NaTaN2 [I-42d]
functional: DFT (PBEsol)
incompressibility: 69 GPa

Y2Pd4ZnSi3 [P-4m2], gold replacing zinc (Au_Zn), substituted fraction x = 1/4
functional: DFT (LDA)
DOS near EF (about ±0.4 eV): 0.567 states/eV per atom

AuAl [I4/mcm]
functional: DFT (r2SCAN)
DOS near EF (about ±0.4 eV): 0.259 states/eV per atom

CsKC2N10O4 [P1]
functional: MVS
calculated bandgap energy: 3.31 eV

Zr3WN6 [Cmc21], neutral interstitial argon atom (Ar_i), 40-atom supercell
functional: hybrid DFT (HSE06)
calculated largest Eg near the Fermi energy: 2.132 eV
calculated energy separation between the highest filled and lowest empty states: 2.132 eV

Ti2AlO [P63/mmc], neutral oxygen vacancy (V_O), 32-atom supercell
functional: DFT (r2SCAN)
DOS near EF (about ±0.4 eV): 0.603 states/eV per atom

Hg2SSe [I-42d], (110) surface, 6.4 Å film
functional: PBEsol+D3(BJ)
remark: doubtful: it includes the strain energy of another functional's geometry
E_surf: 0.46 J/m²

Hf3C2 [R-3m]
functional: MS-PBEl
remark: doubtful: it includes the strain energy of another functional's geometry
ΔHf: -0.83 eV/atom

CsK2AsO4 [I-42m]
functional: SevenNet-l3i5 (machine-learned potential)
incompressibility: 31 GPa

Mo3S3SeTe2 [Cm], sheet, 1 layer
functional: HSE06+D3
remark: doubtful
CBM depth below vacuum: 3.30 eV

CoAsO4 [Pnc2], zinc replacing cobalt (Zn_Co), substituted fraction x = 1/4
functional: DFT (r2SCAN)
total spin magnetic moment of the cell: 1 Bohr magnetons
largest atomic spin magnetic moment: 0.274 Bohr magnetons

TaMo2S6, neutral sulfur vacancy (V_S) (next to 2 Mo and 1 Ta) in a sheet, 27-atom supercell
functional: hybrid DFT (HSE06)
DOS near EF (about ±0.4 eV): 0.160 states/eV per atom

CsYIn2Cl6 [R3], neutral yttrium on the indium site (Y_In) (site 2 of 2), 30-atom supercell
functional: DFT (r2SCAN)
total spin magnetic moment of the cell: 2 Bohr magnetons
largest atomic spin magnetic moment: 0.564 Bohr magnetons

CsNa2Bi [Fm-3m], (110) slab, 5.7-Å-thick slab
functional: hybrid DFT (HSE06)
CBM depth below vacuum: 1.77 eV

Y8SbTe4Se3 [R-3m], neutral yttrium vacancy (V_Y) (next to 3 Se and 3 Te), 32-atom supercell
functional: rev-vdW-DF2
DOS near EF (about ±0.4 eV): 0.445 states/eV per atom

NbVIr2 [P4/mmm]
functional: DFT (r2SCAN)
DOS near EF (about ±0.4 eV): 0.945 states/eV per atom
alloy formation enthalpy from the P4/mmm parent compounds NbIr and VIr: 14.96 meV/atom

CaY2O2 [I4/mmm], (100) surface, 3.9 Å film
functional: DFT (r2SCAN)
electron work function: 2.79 eV

CeRuSi3 [I4mm], (100) slab, 8.3-Å-thick slab
functional: r²SCAN+SOC
DOS near EF (about ±0.2 eV): 1.179 states/eV per atom

chromic iodide, manganese replacing chromium (Mn_Cr) in a sheet, substituted fraction x = 1/8
functional: DFT (PBEsol)
total spin magnetic moment of the cell: 25 Bohr magnetons
largest atomic spin magnetic moment: 3.871 Bohr magnetons

CsLiPbSe2 [C2/m], (110) slab, 8.6-Å-thick slab
functional: hybrid DFT (HSE06)
average nearest-neighbor distance: 2.749 Å
film thickness (nucleus to nucleus): 6.932 Å
shortest interatomic distance: 2.463 Å

ordered CoGa0.5Al0.5 [Fm-3m], (110) slab, 8.0-Å-thick slab
functional: hybrid DFT (HSE06)
DOS near EF (about ±0.2 eV): 0.323 states/eV per atom

LiNd2O3H [Immm], (010) slab, 3.6-Å-thick slab
functional: hybrid DFT (HSE06)
largest atomic spin magnetic moment: 2.830 Bohr magnetons

Ti4InBiN2 [P-6m2], (11-20) slab, 6.4-Å-thick slab
functional: DFT (r2SCAN)
average nearest-neighbor distance: 2.232 Å
film thickness (nucleus to nucleus): 5.970 Å
shortest interatomic distance: 1.959 Å

Sn4Ge2STe5 [P3m1], chlorine replacing tellurium (Cl_Te) (site 5 of 5), substituted fraction x = 1/20
functional: DFT (r2SCAN)
energy of substitution: -0.01 eV

Pt2AuZn7 [P3m1], aluminum replacing platinum (Al_Pt) (8-fold site), substituted fraction x = 1/6
functional: HISS
remark: doubtful
DOS near EF (about ±0.4 eV): 0.236 states/eV per atom

Fr2TlAlF6 [Fm-3m], (110) slab, 9.6-Å-thick slab
functional: r²SCAN+D3(BJ)
E_surf: 0.42 J/m²

WTiO4 [Pmc21], (110) slab, 3.6-Å-thick slab
functional: r²SCAN+rVV10
ionization energy: 5.03 eV

orthorhombic platinum monosilicide, bismuth replacing platinum (Bi_Pt), substituted fraction x = 1/16
functional: hybrid DFT (HSE06)
energy of substitution: 5.77 eV

ordered PtS0.5SeTe0.5 [Pm], phosphorus replacing tellurium (P_Te) (site 2 of 2), substituted fraction x = 1/4
functional: r²SCAN+D3(BJ)
DOS near EF (about ±0.4 eV): 0.199 states/eV per atom

Sr2PtPd3Si4 [C222], neutral interstitial nitrogen atom (N_i), supercell size: 30 atoms, reference: pure elements
functional: DFT (r2SCAN)
E_form: -0.02 eV

RhNi4 [I4/m]
functional: DFT (r2SCAN)
V/N: 11.3 Å3/atom

B4PAs2Sb [R3m], neutral Sb-on-P antisite, 32-atom cell, from the pure elements
functional: hybrid DFT (HSE06)
remark: doubtful: it includes the strain energy of another functional's geometry
E_form: 1.46 eV